Simulation summary

HSE06 hybrid DFT predicts that the Ni_Ga defect in α-gallia [R-3c, #167] (remark: this method missed its lab check on levels) has an emission width at 300 K (electron capture at charge 0) of 0.75 eV.
DD-RSH-CAM gives H on F's site in rhombohedral YOF [R-3m] (remark: a charge may not be stable; the carriers may be the host's own) an emission width at 300 K (hole capture at charge -1) of 0.75 eV.